Computed values

Task: estimate the r2SCAN result for Zr4Zn2O [C2/m].
Answer: phonon energy at 50% accumulation of the 77 K electrical resistivity 13 meV

Q: What does r2SCAN give for CoNbSi [Pnma]?
A: The ρa(300 K) is 71 uOhm cm, the ρ (I ∥ b) at 300 K is 36 uOhm cm and the resistivity ρc at T = 300 K is 47 uOhm cm.